Simulation summary

Crystal & Space group & System & experiment & Theory & Remark & Result \\
\hline
Ba$_{2}$Ga$_{2}$TaNbO$_{10}$ & P-1, No. 2 & +2.4% biaxial strain in the (001) plane & - & HSE06+BSE & - & electron–hole binding energy of the lowest direct excitonic state 0.823 eV; n(589 nm) with excitonic effects 2.179 \\
MgCN2 & R-3m & +2% biaxial strain in the (11-20) plane & - & DFT (PBEsol) & doubtful: two programs disagree under PBEsol & κ$_{l}$,avg (300 K) 19.55 W/(m K); κ$_{ph}$ ∥ c at room temperature 24.42 W/(m K); average lattice thermal conductivity of the isotopically pure crystal at room temperature 20.15 W/(m K) \\
Ba$_{7}$CaCd$_{2}$ & P1, No. 1 & - & - & r2SCAN+D3(BJ) & - & enthalpy of formation -0.13 eV/atom \\
cubic Hf$_{3}$N$_{4}$ & I-43d, No. 220 & -3% uniaxial strain along [110] & unstrained Hf3N4 (cubic (c-Hf3N4), I-43d): band gap = 1.8 eV & GW (G0W0@r2SCAN) & - & calculated lowest direct bandgap 1.551 eV \\
VSe2 & P63/mmc & on the lattice of VS2 & - & HSE06+D3(BJ) & - & lowest optical phonon frequency at Γ (imaginary shown as negative) 53.09 cm⁻¹ \\
CsC$_{2}$N$_{2}$Br & R-3m, No. 166 & - & - & PET-MAD-S 1.6 (machine-learned potential) & - & lowest optical phonon frequency at Γ (imaginary shown as negative) -89.18 cm⁻¹ \\
Ni$_{4}$InSn$_{7}$ & Amm2, No. 38 & - & - & DFT (PBEsol) & - & transverse acoustic velocity v$_{T}$ in polycrystalline form 2.336 km s⁻¹; Debye temperature (elastic) 294.4 K \\
VTa$_{2}$N$_{3}$ & R32, No. 155 & - & - & HSE12 & - & calculated energy gap 0.00 eV \\